First-principles data

Calculations on BaSrGa4O8 (space group F-43m) with HISS (remark: doubtful: it includes the strain energy of another functional's geometry) yield a SrGa2O4–BaGa2O4 mixing energy (Fd-3m endmembers as reference) of 6.257 meV per atom.
Calculations on BAlPSb (space group R3m) with HSE06 yield a calculated band gap Eg of 1.3 eV.
Calculations on AuGeSb (space group P3m1) (in the AuGeAs lattice) with PET-OMat-S (machine-learned potential) (remark: doubtful: it relaxed to a cell whose proportions differ from the given one's by over 8%; without LO-TO splitting) yield a top zone-centre optical mode of 170 cm⁻¹.
Calculations on In4Al2As3Sb3 (space group P3m1) with optB86b-vdW (remark: doubtful: it includes the strain energy of another functional's geometry) yield an E_form of -0.1 eV/atom.
With RPA@r2SCAN, we obtain for Li6AsO5I (space group F-43m) an E_form of -2.0 eV/atom.
With rVV10, we obtain for Sc2SnSi3O11 (space group P1) (in the Al2SnSi3O11 lattice) a calculated band gap Eg of 3.0 eV.
Calculations on ZrNi6Al (space group P4/mmm) (at 16 GPa) with r2SCAN+SOC yield a cell volume per atom of 11 Å³ per atom.
Calculations on Si2ClF5 (space group I4mm) with SevenNet-0 (machine-learned potential) (remark: doubtful: it relaxed to a cell whose proportions differ from the given one's by over 8%) yield a frequency of the lowest Γ-point optical mode (negative values denote imaginary frequencies) of -117.3 cm⁻¹.
With PET-OMat-S+D3(BJ) (machine-learned potential), we obtain for VBiO5 (space group C2/c) a cell volume per atom of 16 Å³ per atom.
With HSE06, we obtain for ordered Mg0.5Zn0.5Se (space group I-42d) a calculated band gap Eg of 3.0 eV.
Calculations on K2RbSc3S6 (space group Cm) with r²SCAN yield an average nearest-neighbor distance at the 3-coordinate S site of 2.617 Å.
Calculations on WVC (space group P-3m1) with PBEsol (remark: without LO-TO splitting) yield a top zone-centre optical mode of 699 cm⁻¹.
Calculations on CoSi2 (space group Cmce) with r²SCAN yield an E_form of -0.4 eV/atom. As measured, CoSi2 (Fm-3m) has a formation enthalpy of -24.6 kcal/mol (298 K).
With r²SCAN, we obtain for SrYPt2Ga2 (space group P-3m1) a calculated band gap Eg of 0.0 eV.
Calculations on Rb6OTe2 (space group P-3m1) (in the Cs6OTe2 lattice) with HSE06 yield a calculated band gap Eg of 2.1 eV.
With PET-OMAD-S (machine-learned potential), we obtain for Sc2AlN3 (space group C2/m) (in the Sc2GaN3 lattice) (remark: without LO-TO splitting) a top zone-centre optical mode of 716 cm⁻¹.
With LDA, we obtain for TaCo4Al5 (space group P4/mmm) (remark: doubtful: it includes the strain energy of another functional's geometry) an E_form of -0.6 eV/atom.
With HISS, we obtain for W7Cu (space group C2/m) (in the W7Ag lattice) a calculated band gap Eg of 0.0 eV.
Calculations on WMo2Se2Te4 (space group P3m1) (+1% biaxial strain parallel to (0001)) with rVV10 yield a strain-induced change in total energy of 2.382 meV per atom and an average in-plane stress (σxx + σyy)/2 (tensile > 0) of 1.474 GPa.
With r²SCAN, we obtain for ScAu2Sb (space group P4/mmm) a basal-plane resistivity scaling figure of merit (ρ0λ) of 14.26 10⁻¹⁶ Ω m² and a ρλ along the c-axis of 15.52 10⁻¹⁶ Ω m².
With r2SCAN+D3(BJ)-ATM, we obtain for Be3CdZn2Se6 (space group P3m1) an E_form of -0.8 eV/atom.
Calculations on In3GaAl2As6 (space group Pmm2) with evGW@r2SCAN yield a calculated Eg (direct) of 1.281 eV.
With HSE06, we obtain for CaPtN (space group P42/mmc) an E_form of -0.7 eV/atom.
With HSE06, we obtain for ordered AlP0.4As0.6 (space group Cm) (at 6 GPa) (remark: without LO-TO splitting) a top zone-centre optical mode of 469 cm⁻¹.